β-lanthanum metal by WC -> density of states within about 0.2 eV of the Fermi energy 1.859 states/eV per atom, average v_F 4.324 10⁵ m/s, energy relative to hcp -34.30 meV/atom
Al₄Cu₃Ni in #47, under uniaxial strain of +2.4% in the [100] direction by PBE (remark: doubtful: the k-mesh, or the interpolation on it, may be too coarse) -> density of states within about 0.2 eV of the Fermi energy 0.207 states/eV per atom